Vacancy-assisted diffusion of substitutional Si on Ga sites in beta-Ga2O3 (path: the lowest for long-range travel within one plane, charge -2) was studied in DFT-HSE06 (remark: depends on the cell's size; a rival form or path lies close; not checked against measurements), where its activation volume for migration (positive when the barrier increases with pressure) equals 3.8 Å3, its rate of change of the diffusion barrier with equibiaxial tensile strain in the (001) plane equals -141 meV/% and its strain derivative of the migration barrier for uniaxial stress along [100] (tensile strain positive) equals 21 meV/%.
Sn migration by the interstitial mechanism in zinc-blende SiGe (F-43m) (an ordered alloy, path: the lowest for long-range travel, charge 0) was studied in DFT-r2SCAN (remark: a rival form or path lies close; not checked against measurements), where its activation volume for migration (positive when the barrier increases with pressure) equals -0.1 Å3, its minimum ∂Em/∂ε_biax over orientations, (001) plane, tensile strain positive equals -42 meV/%, its strain derivative of the migration barrier for biaxial strain in the (001) plane (tensile positive), maximum over orientations equals 32 meV/%, its lowest (signed) strain coefficient of the migration energy among orientations, under uniaxial tension along [110] equals -110 meV/% and its largest (most positive) strain coefficient of the migration energy among orientations, under uniaxial tension along [110] equals 85 meV/%.
Migration of the Na interstitial in theta-Al2O3 (C2/m) (path: the lowest for long-range travel along one line, charge +1) was studied in DFT-HSE06 (remark: a rival form or path lies close; not checked against measurements), where its activation volume for migration (positive when the barrier increases with pressure) equals 1.0 Å3, its rate of change of the diffusion barrier with equibiaxial tensile strain in the (001) plane equals 2 meV/% and its strain derivative of the migration barrier for uniaxial stress along [100] (tensile strain positive) equals 29 meV/%.
Vacancy-assisted diffusion of substitutional Si on Ru sites in Ru (path: the lowest for long-range travel) was studied in DFT-r2SCAN (remark: a rival form or path lies close; the same calculation in PBEsol missed its lab check), where its activation volume for migration (positive when the barrier increases with pressure) equals 2.1 Å3, its rate of change of the diffusion barrier with equibiaxial tensile strain in the (001) plane equals -89 meV/%, its lowest (signed) strain coefficient of the migration energy among orientations, under uniaxial tension along [100] equals -74 meV/% and its largest (most positive) strain coefficient of the migration energy among orientations, under uniaxial tension along [100] equals 49 meV/%.
Within RPBE, vacancy-assisted diffusion of substitutional Zr on Al sites in Al (path: the lowest for long-range travel) (remark: the same calculation in PBEsol missed its lab check) is found to have an activation volume for migration (positive when the barrier increases with pressure) of -0.8 Å3, a minimum ∂Em/∂ε_biax over orientations, (111) plane, tensile strain positive of -7 meV/%, a strain derivative of the migration barrier for biaxial strain in the (111) plane (tensile positive), maximum over orientations of 15 meV/%, a lowest (signed) strain coefficient of the migration energy among orientations, under uniaxial tension along [100] of -83 meV/% and a largest (most positive) strain coefficient of the migration energy among orientations, under uniaxial tension along [100] of 43 meV/%.
Vacancy-assisted diffusion of substitutional Cl on O sites in monoclinic ZrO2 (path: the lowest for long-range travel within one plane, charge +1) was studied in DFT-PBEsol (remark: a rival form or path lies close; not checked against measurements), where its activation volume for migration (positive when the barrier increases with pressure) equals 0.2 Å3, its rate of change of the diffusion barrier with equibiaxial tensile strain in the (001) plane equals -17 meV/% and its strain derivative of the migration barrier for uniaxial stress along [100] (tensile strain positive) equals -17 meV/%.
Migration of the Ar interstitial in C (Fd-3m) (path: the lowest for long-range travel, charge 0) was studied in DFT-HSE06 (remark: the same calculation in r2SCAN missed its lab check), where its activation volume for migration (positive when the barrier increases with pressure) equals 1.1 Å3, its minimum ∂Em/∂ε_biax over orientations, (001) plane, tensile strain positive equals -137 meV/%, its strain derivative of the migration barrier for biaxial strain in the (001) plane (tensile positive), maximum over orientations equals 98 meV/%, its lowest (signed) strain coefficient of the migration energy among orientations, under uniaxial tension along [110] equals -311 meV/% and its largest (most positive) strain coefficient of the migration energy among orientations, under uniaxial tension along [110] equals 354 meV/%.
Migration of the O interstitial in C54 TiSi2 (path: the lowest for long-range travel along one line) was studied in RPBE (remark: a rival form or path lies close; not checked against measurements), where its activation volume for migration (positive when the barrier increases with pressure) equals 2.1 Å3, its rate of change of the diffusion barrier with equibiaxial tensile strain in the (001) plane equals -112 meV/% and its strain derivative of the migration barrier for uniaxial stress along [100] (tensile strain positive) equals -19 meV/%.
Vacancy-assisted diffusion of substitutional W on Au sites in Au (path: the lowest for long-range travel) was studied in RPBE (remark: the same calculation in PBEsol missed its lab check), where its activation volume for migration (positive when the barrier increases with pressure) equals 5.4 Å3, its minimum ∂Em/∂ε_biax over orientations, (111) plane, tensile strain positive equals -34 meV/%, its strain derivative of the migration barrier for biaxial strain in the (111) plane (tensile positive), maximum over orientations equals -14 meV/%, its lowest (signed) strain coefficient of the migration energy among orientations, under uniaxial tension along [100] equals -66 meV/% and its largest (most positive) strain coefficient of the migration energy among orientations, under uniaxial tension along [100] equals 28 meV/%.
Within DFT-r2SCAN, Ga migration by the vacancy mechanism in bixbyite In2O3 (Ia-3) (path: the lowest for long-range travel, on In's site, paired with a vacancy of In, charge -3) (remark: a rival form or path lies close; not checked against measurements) is found to have an activation volume for migration (positive when the barrier increases with pressure) of -0.2 Å3, a minimum ∂Em/∂ε_biax over orientations, (001) plane, tensile strain positive of -127 meV/%, a strain derivative of the migration barrier for biaxial strain in the (001) plane (tensile positive), maximum over orientations of 133 meV/%, a lowest (signed) strain coefficient of the migration energy among orientations, under uniaxial tension along [110] of -84 meV/% and a largest (most positive) strain coefficient of the migration energy among orientations, under uniaxial tension along [110] of 97 meV/%.
Ti migration by the interstitial mechanism in HfZrO4 (Pc) (an ordered alloy, path: the lowest for long-range travel along one line, charge +2) was studied in DFT-r2SCAN (remark: depends on the cell's size; a change of spin could lower the barrier; a rival form or path lies close; not checked against measurements), where its activation volume for migration (positive when the barrier increases with pressure) equals 2.9 Å3.
Migration of the Mg interstitial in GaN (path: the lowest for long-range travel, charge +2) was studied in DFT-PBEsol (remark: a rival form or path lies close; not checked against measurements), where its activation volume for migration (positive when the barrier increases with pressure) equals 5.2 Å3, its rate of change of the diffusion barrier with equibiaxial tensile strain in the (001) plane equals -167 meV/% and its strain derivative of the migration barrier for uniaxial stress along [100] (tensile strain positive) equals -56 meV/%.
Within DFT-HSE06, W migration by the interstitial mechanism in diamond-cubic Ge (Fd-3m) (path: the lowest for long-range travel, charge 0) (remark: a change of spin could lower the barrier; a rival form or path lies close; the same calculation in r2SCAN missed its lab check) is found to have an activation volume for migration (positive when the barrier increases with pressure) of 19.5 Å3, a minimum ∂Em/∂ε_biax over orientations, (001) plane, tensile strain positive of -118 meV/%, a strain derivative of the migration barrier for biaxial strain in the (001) plane (tensile positive), maximum over orientations of -108 meV/%, a lowest (signed) strain coefficient of the migration energy among orientations, under uniaxial tension along [110] of -81 meV/% and a largest (most positive) strain coefficient of the migration energy among orientations, under uniaxial tension along [110] of -35 meV/%.
Migration of the C interstitial in ZnO (path: the lowest for long-range travel within one plane, charge +2) was studied in DFT-r2SCAN (remark: a rival form or path lies close; not checked against measurements), where its activation volume for migration (positive when the barrier increases with pressure) equals -2.4 Å3, its rate of change of the diffusion barrier with equibiaxial tensile strain in the (001) plane equals 69 meV/%, its lowest (signed) strain coefficient of the migration energy among orientations, under uniaxial tension along [100] equals -17 meV/% and its largest (most positive) strain coefficient of the migration energy among orientations, under uniaxial tension along [100] equals 75 meV/%.
Vacancy-assisted diffusion of substitutional F on O sites in rutile SnO2 (P42/mnm) (path: the lowest for long-range travel, charge +3) was studied in DFT-PBEsol (remark: the pair may not be bound; a rival form or path lies close; not checked against measurements), where its activation volume for migration (positive when the barrier increases with pressure) equals -0.4 Å3, its rate of change of the diffusion barrier with equibiaxial tensile strain in the (001) plane equals 17 meV/%, its lowest (signed) strain coefficient of the migration energy among orientations, under uniaxial tension along [100] equals -42 meV/% and its largest (most positive) strain coefficient of the migration energy among orientations, under uniaxial tension along [100] equals 48 meV/%.
Within DFT-r2SCAN, vacancy-assisted diffusion of substitutional C on O sites in ferroelectric orthorhombic HfO2 (path: the lowest for long-range travel along one line, charge 0) (remark: a rival form or path lies close; not checked against measurements) is found to have an activation volume for migration (positive when the barrier increases with pressure) of 4.9 Å3, a rate of change of the diffusion barrier with equibiaxial tensile strain in the (001) plane of -208 meV/% and a strain derivative of the migration barrier for uniaxial stress along [100] (tensile strain positive) of -89 meV/%.
Migration of the Sb interstitial in 4H-SiC (P63mc) (path: the lowest for long-range travel within one plane, charge +3) was studied in DFT-PBEsol (remark: a rival form or path lies close; not checked against measurements), where its activation volume for migration (positive when the barrier increases with pressure) equals 1.8 Å3, its rate of change of the diffusion barrier with equibiaxial tensile strain in the (001) plane equals -99 meV/%, its lowest (signed) strain coefficient of the migration energy among orientations, under uniaxial tension along [100] equals -87 meV/% and its largest (most positive) strain coefficient of the migration energy among orientations, under uniaxial tension along [100] equals 57 meV/%.
Al migration by the vacancy mechanism in fcc Ir (Fm-3m) (path: the lowest for long-range travel, on Ir's site, paired with a vacancy of Ir) was studied in DFT-PBEsol (remark: this method missed its lab check), where its activation volume for migration (positive when the barrier increases with pressure) equals 2.2 Å3, its minimum ∂Em/∂ε_biax over orientations, (111) plane, tensile strain positive equals -144 meV/%, its strain derivative of the migration barrier for biaxial strain in the (111) plane (tensile positive), maximum over orientations equals -54 meV/%, its lowest (signed) strain coefficient of the migration energy among orientations, under uniaxial tension along [100] equals -144 meV/% and its largest (most positive) strain coefficient of the migration energy among orientations, under uniaxial tension along [100] equals 38 meV/%.
Within DFT-r2SCAN, migration of the C interstitial in cubic Sc2O3 (Ia-3) (path: the lowest for long-range travel, charge +4) (remark: a rival form or path lies close; not checked against measurements) is found to have an activation volume for migration (positive when the barrier increases with pressure) of -1.1 Å3, a minimum ∂Em/∂ε_biax over orientations, (001) plane, tensile strain positive of -88 meV/%, a strain derivative of the migration barrier for biaxial strain in the (001) plane (tensile positive), maximum over orientations of 74 meV/%, a lowest (signed) strain coefficient of the migration energy among orientations, under uniaxial tension along [110] of -46 meV/% and a largest (most positive) strain coefficient of the migration energy among orientations, under uniaxial tension along [110] of 82 meV/%.
Vacancy-assisted diffusion of substitutional Ge on Ta sites in θ-TaN (path: the lowest for long-range travel within one plane) was studied in RPBE (remark: a rival form or path lies close; not checked against measurements), where its activation volume for migration (positive when the barrier increases with pressure) equals 3.9 Å3, its rate of change of the diffusion barrier with equibiaxial tensile strain in the (001) plane equals -131 meV/%, its lowest (signed) strain coefficient of the migration energy among orientations, under uniaxial tension along [100] equals -69 meV/% and its largest (most positive) strain coefficient of the migration energy among orientations, under uniaxial tension along [100] equals -1 meV/%.
Within DFT-r2SCAN, vacancy-assisted diffusion of substitutional N on O sites in rhombohedral AlLaO3 (path: the lowest for long-range travel, charge +1) (remark: rough, as the host's stress is far from linear; a rival form or path lies close; an unconfirmed saddle; not checked against measurements) is found to have an activation volume for migration (positive when the barrier increases with pressure) of 3.8 Å3, a rate of change of the diffusion barrier with equibiaxial tensile strain in the (001) plane of -78 meV/%, a lowest (signed) strain coefficient of the migration energy among orientations, under uniaxial tension along [100] of -72 meV/% and a largest (most positive) strain coefficient of the migration energy among orientations, under uniaxial tension along [100] of 15 meV/%.
Migration of the He interstitial in Si (path: the lowest for long-range travel, charge 0) was studied in DFT-r2SCAN (remark: this method missed its lab check), where its activation volume for migration (positive when the barrier increases with pressure) equals 1.9 Å3, its rate of change of the diffusion barrier with equibiaxial tensile strain in the (001) plane equals -15 meV/%, its lowest (signed) strain coefficient of the migration energy among orientations, under uniaxial tension along [110] equals -29 meV/% and its largest (most positive) strain coefficient of the migration energy among orientations, under uniaxial tension along [110] equals 16 meV/%.
Within DFT-r2SCAN, vacancy-assisted diffusion of substitutional Cr on Ni sites in B31 NiSi (path: the lowest for long-range travel along one line) (remark: a rival form or path lies close; not checked against measurements) is found to have an activation volume for migration (positive when the barrier increases with pressure) of 3.2 Å3, a rate of change of the diffusion barrier with equibiaxial tensile strain in the (001) plane of -197 meV/% and a strain derivative of the migration barrier for uniaxial stress along [100] (tensile strain positive) of -140 meV/%.
Vacancy-assisted diffusion of substitutional Au on Mo sites in Mo (path: the lowest for long-range travel) was studied in RPBE (remark: the same calculation in PBEsol missed its lab check), where its activation volume for migration (positive when the barrier increases with pressure) equals 0.6 Å3, its minimum ∂Em/∂ε_biax over orientations, (110) plane, tensile strain positive equals -57 meV/%, its strain derivative of the migration barrier for biaxial strain in the (110) plane (tensile positive), maximum over orientations equals 49 meV/%, its lowest (signed) strain coefficient of the migration energy among orientations, under uniaxial tension along [100] equals -9 meV/% and its largest (most positive) strain coefficient of the migration energy among orientations, under uniaxial tension along [100] equals 4 meV/%.
Vacancy-assisted diffusion of substitutional Al on Mg sites in MgO (path: the lowest for long-range travel, charge -1) was studied in DFT-PBEsol (remark: a rival form or path lies close; not checked against measurements), where its activation volume for migration (positive when the barrier increases with pressure) equals 6.3 Å3, its minimum ∂Em/∂ε_biax over orientations, (001) plane, tensile strain positive equals -101 meV/%, its strain derivative of the migration barrier for biaxial strain in the (001) plane (tensile positive), maximum over orientations equals -77 meV/%, its lowest (signed) strain coefficient of the migration energy among orientations, under uniaxial tension along [110] equals -102 meV/% and its largest (most positive) strain coefficient of the migration energy among orientations, under uniaxial tension along [110] equals 7 meV/%.
Within DFT-r2SCAN, migration of the Ti interstitial in sinoite (Si2N2O) (path: the lowest for long-range travel along one line, charge +2) (remark: a rival form or path lies close; not checked against measurements) is found to have an activation volume for migration (positive when the barrier increases with pressure) of 7.3 Å3.